Simulation summary

HfCo₄Ag [F4̄3m, no. 216] was studied in HISS, where its mean density of states in a window of roughly ±0.4 eV centred on EF equals 0.272 states/eV per atom, its electron spin polarization in an energy window around EF equals 20.26 % and its highest spin magnetic moment among all atomic sites equals 1.996 Bohr magnetons.
TiNbRuAl₅ [P4/mmm, no. 123] was studied in optB88-vdW, where its mean density of states in a window of roughly ±0.4 eV centred on EF equals 0.666 states/eV per atom.
Within r2SCAN+rVV10, Au substituting for Ni (11-fold site) in Ni6HfGe4 [P-6m2] (1 in 18) is found to have a mean density of states in a window of roughly ±0.4 eV centred on EF of 0.465 states/eV per atom.
Mg substituting for Co in Heusler FeCo2Ge [Fm-3m] (25% Mg) was studied in HSE06, where its mean density of states in a window of roughly ±0.4 eV centred on EF equals 0.280 states/eV per atom, its electron spin polarization in an energy window around EF equals -25.27 %, its total spin moment per cell equals 10.34 Bohr magnetons and its highest spin magnetic moment among all atomic sites equals 3.083 Bohr magnetons.
Within HISS, an Ag(Rh) center in Rh₂Pd₁₃ [P1̄, no. 2] (1 in 4) is found to have a mean density of states in a window of roughly ±0.4 eV centred on EF of 0.399 states/eV per atom and an electron spin polarization in an energy window around EF of -60.00 %.
A Ce(La) center (9-fold site) in La₃Al₂O₇ [I4/mmm, no. 139] (1 in 12) was studied in PBEsol (remark: doubtful), where its mean density of states in a window of roughly ±0.4 eV centred on EF equals 0.291 states/eV per atom.
A Bi(Sb) center in Y₂Sc₂CSb₂ [I4/mmm, no. 139] (1 in 10) was studied in LDA, where its mean density of states in a window of roughly ±0.4 eV centred on EF equals 0.721 states/eV per atom.
Within r2SCAN+rVV10, Ti₄CrCN₄ [R3m, no. 160] is found to have a mean density of states in a window of roughly ±0.4 eV centred on EF of 0.322 states/eV per atom, an electron spin polarization in an energy window around EF of -2.63 % and a highest spin magnetic moment among all atomic sites of 2.448 Bohr magnetons.
A V(Co)× center in SrLaCoH₆ [F4̄3m, no. 216] (36-atom cell) was studied in PBEsol, where its mean density of states in a window of roughly ±0.4 eV centred on EF equals 0.291 states/eV per atom and its highest spin magnetic moment among all atomic sites equals 0.000 Bohr magnetons.
Within r2SCAN, CoPtAl₂ [P2₁, no. 4] is found to have a mean density of states in a window of roughly ±0.4 eV centred on EF of 0.291 states/eV per atom, an electron spin polarization in an energy window around EF of -23.07 %, an arithmetic mean of the Voigt and Reuss shear moduli of 98.13 GPa, a polycrystalline Young's modulus (Hill) of 248.3 GPa, a highest spin magnetic moment among all atomic sites of 1.219 Bohr magnetons and an energy of mixing ΔE_mix (reference states: PtAl and CoAl, both in space group P213) of -29.45 meV per atom.
SrNi₄Cu₈ [I4/mmm, no. 139] was studied in LDA, where its mean density of states in a window of roughly ±0.4 eV centred on EF equals 0.632 states/eV per atom.
Within HSE12s+SOC, a Sn(Bi) center in Cs₃Bi₂ [C2/c, no. 15] (25% Sn) is found to have a mean density of states in a window of roughly ±0.4 eV centred on EF of 0.593 states/eV per atom.
Within TM, a Lu(Y) center (next to 3 Ge and 3 Te) in Y₈PtGe₃Te₄ [R3̄m, no. 166] (1 in 16) is found to have a mean density of states in a window of roughly ±0.4 eV centred on EF of 0.413 states/eV per atom.
Within HSE06, a neutral Ni vacancy in Fe2PtNi [I4/mmm] (32-atom cell) is found to have a mean density of states in a window of roughly ±0.4 eV centred on EF of 0.386 states/eV per atom, an electron spin polarization in an energy window around EF of -51.49 %, a total spin moment per cell of 59.29 Bohr magnetons and a highest spin magnetic moment among all atomic sites of 3.389 Bohr magnetons.
Within LDA, a Ti(Mo)× center in ZrTi₂MoN₂ [P2/m, no. 10] (24-atom cell) is found to have a mean density of states in a window of roughly ±0.4 eV centred on EF of 0.556 states/eV per atom.
Within PBEsol, a Sr(Mo) center in A15 Mo₃Si (1 in 24) is found to have a mean density of states in a window of roughly ±0.4 eV centred on EF of 0.506 states/eV per atom.
LaCu₂Bi₂S₂O₄ [I4/mmm, no. 139] was studied in r2SCAN+D3(BJ), where its mean density of states in a window of roughly ±0.4 eV centred on EF equals 0.357 states/eV per atom.
Within vdW-DF2, TaSnS₂Se₂ [P1̄, no. 2] is found to have a mean density of states in a window of roughly ±0.4 eV centred on EF of 0.337 states/eV per atom.
Within HSE06, MgY2CoC [P4/mmm] is found to have a mean density of states in a window of roughly ±0.4 eV centred on EF of 0.435 states/eV per atom.
Within N12, TiCoGe [P31m, no. 157] is found to have a mean density of states in a window of roughly ±0.4 eV centred on EF of 0.837 states/eV per atom, an electron spin polarization in an energy window around EF of 0.99 % and a highest spin magnetic moment among all atomic sites of 0.056 Bohr magnetons.
Within HISS, a V(Sb)× center (site 4 of 6) in In₇AsSb₆ [R3m, no. 160] (42-atom cell) is found to have a mean density of states in a window of roughly ±0.4 eV centred on EF of 0.081 states/eV per atom.
Within LDA, a V(Bi)× center (site 2 of 2) in Ba₈Bi₅Se [I4̄, no. 82] (28-atom cell) is found to have a mean density of states in a window of roughly ±0.4 eV centred on EF of 0.149 states/eV per atom.
A V(Rh)× center in Sr₃RhN₃ [P6₃/m, no. 176] (28-atom cell) was studied in TM, where its mean density of states in a window of roughly ±0.4 eV centred on EF equals 0.760 states/eV per atom.
Within HSEsol, a V(Bi)× center (12-fold site) in YAuBi₂ [C2/m, no. 12] (32-atom cell) is found to have a mean density of states in a window of roughly ±0.4 eV centred on EF of 0.319 states/eV per atom.
A Zn(Au) center in Y₆AuAg₅ [P2/m, no. 10] (1 in 4) was studied in HSE06, where its mean density of states in a window of roughly ±0.4 eV centred on EF equals 0.542 states/eV per atom.
L10 VIr [P4/mmm] was studied in r2SCAN+D3(BJ)-ATM, where its mean density of states in a window of roughly ±0.4 eV centred on EF equals 1.010 states/eV per atom.
Within HSE06, a V(Zn)× center (site 2 of 2) in Sr₂AuZn₃ [Fmmm, no. 69] (36-atom cell) is found to have a mean density of states in a window of roughly ±0.4 eV centred on EF of 0.528 states/eV per atom.
A Si(Ge)× center (next to 2 C) in Ge₃Si₅C₆ [Cm, no. 8] (42-atom cell) was studied in PBEsol, where its mean density of states in a window of roughly ±0.4 eV centred on EF equals 0.127 states/eV per atom.
ScZr₃S [Pm3̄m, no. 221] was studied in HSE06, where its mean density of states in a window of roughly ±0.4 eV centred on EF equals 0.582 states/eV per atom.
Y2OI2 [C2/m] was studied in r2SCAN-L, where its mean density of states in a window of roughly ±0.4 eV centred on EF equals 0.495 states/eV per atom.
A Sb(As) center (next to 6 Ti) in TiNbCAs [P6̄m2, no. 187] (1 in 8) was studied in HSE06, where its mean density of states in a window of roughly ±0.4 eV centred on EF equals 0.270 states/eV per atom.
Within optB86b-vdW, Ti₄GeN₃ [P6₃/mmc, no. 194] is found to have a mean density of states in a window of roughly ±0.4 eV centred on EF of 0.472 states/eV per atom.